| Crystal | Case | Functional | Remark | Result |
|---|---|---|---|---|
| film of Mo3Ge(100) on MgSe(100) | - | r2SCAN+rVV10 with HSE06 band edges | this method failed a lab check: a barrier's change between two metals on one substrate | electron barrier 0.51 eV; hole barrier 2.03 eV |
| Se_Ge substitutional impurity at the NiGe(101)∥Ge(111) interface | 0.9×10¹⁴ per cm² | r2SCAN meta-GGA | the reference site may not be converged; an idealized interface; this method failed its lab check | segregation energy (from the interior of Ge) -2.68 eV; segregation energy (from the interior of NiGe) -1.54 eV |